{"formula": "SiO₂ (amorphous, surface OH: 4.1 nm⁻²)", "case": "band of the bend of CH bonded to two C and Hf (mixed with the C-C stretch of CH bonded to two C and Hf; antisymmetric deformation of CH3 bonded to N; the highest in wavenumber of 6 such; 3 modes per cell) at the reacting site before the step O-H* + (O)2Hf(C5H5)(NMe2)* → (O)3Hf(C5H5)* + HNMe2 (earlier: HfCp(NMe2)3 binds at O-H and loses NMe2 as HNMe2, then the grafted group loses NMe2 as HNMe2 to another O-H), 1.5 nm² cell", "xc": "DFT (PBEsol)", "remark": "not checked against measurements; one small patch, and a learned potential made the glass", "infrared intensity (per cell, field normal to the surface) [km/mol]": 2.4}